Simulation summary

With PBEsol, we obtain for the (111) facet of Co-Al compound CoAl3 (space group Pm-3m) (13.0 Å film) an avg. NN distance rNN of 2.566 Å, a slab thickness between the outermost nuclei of 11.11 Å and a minimum distance between any two atoms of 2.497 Å.
Calculations on the (10-10) facet of indium nitride InN (15.3 Å film) with PBEsol yield an avg. NN distance rNN of 2.118 Å, a slab thickness between the outermost nuclei of 13.30 Å and a minimum distance between any two atoms of 2.039 Å.
With PBEsol, we obtain for the (10-10) facet of hafnium tantalum carbide HfTa2C3 (space group P-3m1) (8.3 Å film) an avg. NN distance rNN of 2.082 Å, a slab thickness between the outermost nuclei of 7.023 Å and a minimum distance between any two atoms of 1.984 Å.
With PBEsol, we obtain for the (001) facet of Al-Cu compound Al2Cu (space group Immm) (8.3 Å film) an avg. NN distance rNN of 2.656 Å, a slab thickness between the outermost nuclei of 6.806 Å and a minimum distance between any two atoms of 2.652 Å.
Calculations on the (11-20) facet of silver thallium selenide AgTlSe2 (space group R3m) (4.3 Å film) with PBEsol yield an avg. NN distance rNN of 2.557 Å, a slab thickness between the outermost nuclei of 2.993 Å and a minimum distance between any two atoms of 2.508 Å.
With PBE, we obtain for the (010) facet of magnesium cadmium zinc oxide MgCdZn2O4 (space group Cm) (8.4 Å film) an avg. NN distance rNN of 1.976 Å, a slab thickness between the outermost nuclei of 7.138 Å and a minimum distance between any two atoms of 1.881 Å.
With PBEsol, we obtain for L11 CuNi(10-10) (space group R-3m) (4.3 Å film) an avg. NN distance rNN of 2.369 Å, a slab thickness between the outermost nuclei of 3.364 Å and a minimum distance between any two atoms of 2.338 Å.
Calculations on Mg6SeTe5(10-10) (space group P-3m1) (10.7 Å film) with PBEsol yield an avg. NN distance rNN of 2.720 Å, a slab thickness between the outermost nuclei of 11.86 Å and a minimum distance between any two atoms of 2.483 Å.
Calculations on the (010) facet of cadmium zinc oxide CdZnO2 (space group Pmn2_1) (18.3 Å film) with PBEsol yield an avg. NN distance rNN of 1.988 Å, a slab thickness between the outermost nuclei of 17.09 Å and a minimum distance between any two atoms of 1.907 Å.
Calculations on a free-standing 2D crystal of Sn2AsBr (space group Pmn2_1) (2 layers) with rev-vdW-DF2 yield an avg. NN distance rNN of 2.780 Å, a thickness excluding van der Waals radii of 20.80 Å and a mean spacing of neighbouring layers of 11.54 Å.
Calculations on the (010) facet of lautite (CuAsS) (space group Pnma) (5.7 Å film) with PBE yield an avg. NN distance rNN of 2.214 Å, a slab thickness between the outermost nuclei of 4.076 Å and a minimum distance between any two atoms of 2.165 Å.
With PBE, we obtain for the (100) facet of niobium vanadium oxide NbVO5 (space group Pmn2_1) (5.6 Å film) an avg. NN distance rNN of 1.738 Å, a slab thickness between the outermost nuclei of 5.550 Å and a minimum distance between any two atoms of 1.594 Å.
With PBE+D3(BJ), we obtain for a free-standing 2D crystal of tungsten molybdenum telluride WMoTe4 (space group C2/m) (1 layer) an avg. NN distance rNN of 2.722 Å, a thickness excluding van der Waals radii of 3.644 Å, a unit-cell parameter a of 3.506 Å and a b-axis length of 6.074 Å.
Calculations on LiB2C4(010) (space group Amm2) (11.8 Å film) with PBEsol yield an avg. NN distance rNN of 1.569 Å, a slab thickness between the outermost nuclei of 10.26 Å and a minimum distance between any two atoms of 1.399 Å.
Calculations on Cu3Au-type Pt3V(111) (9.0 Å film) with PBE yield an avg. NN distance rNN of 2.640 Å, a slab thickness between the outermost nuclei of 6.810 Å and a minimum distance between any two atoms of 2.594 Å.
Calculations on the (110) surface of RuNiAl2 (space group P4/mmm) (4.2 Å film) with PBEsol yield an avg. NN distance rNN of 2.471 Å, a slab thickness between the outermost nuclei of 2.146 Å and a minimum distance between any two atoms of 2.448 Å.
With PBEsol, we obtain for the (100) surface of TiGaSb (space group Fdd2) (5.3 Å film) an avg. NN distance rNN of 2.597 Å, a slab thickness between the outermost nuclei of 3.620 Å and a minimum distance between any two atoms of 2.574 Å.
Calculations on a sheet of NbW2S6 (space group Cm) (1 layer) with PBE+D3(BJ) yield an avg. NN distance rNN of 2.416 Å, a thickness excluding van der Waals radii of 3.148 Å, a unit-cell parameter a of 3.220 Å and a b-axis length of 16.76 Å.
With PBE+D3(BJ), we obtain for a sheet of GaSe (space group P-6m2) (4 layers) an avg. NN distance rNN of 2.467 Å, a thickness excluding van der Waals radii of 28.62 Å and a mean spacing of neighbouring layers of 7.932 Å.
Calculations on gamma-CuTi(001) (space group P4/nmm) (17.5 Å film) with PBEsol yield an avg. NN distance rNN of 2.563 Å, a slab thickness between the outermost nuclei of 15.72 Å and a minimum distance between any two atoms of 2.527 Å.
Calculations on Nb2CTe(100) (space group Imm2) (6.4 Å film) with PBE yield an avg. NN distance rNN of 2.176 Å, a slab thickness between the outermost nuclei of 4.932 Å and a minimum distance between any two atoms of 1.560 Å.
Calculations on the (010) surface of Ge2N2O (space group Cmc21) (11.6 Å film) with PBEsol yield an avg. NN distance rNN of 1.777 Å, a slab thickness between the outermost nuclei of 10.23 Å and a minimum distance between any two atoms of 1.721 Å.
Calculations on a free-standing 2D crystal of W2S3Se (space group C2/m) (1 layer) with PBE+D3(BJ) yield an avg. NN distance rNN of 2.429 Å, a thickness excluding van der Waals radii of 3.312 Å, a unit-cell parameter a of 3.190 Å and a b-axis length of 5.520 Å.
Calculations on AlBN2(11-20) (space group P3m1) (8.6 Å film) with PBEsol yield an avg. NN distance rNN of 1.593 Å, a slab thickness between the outermost nuclei of 7.438 Å and a minimum distance between any two atoms of 1.440 Å.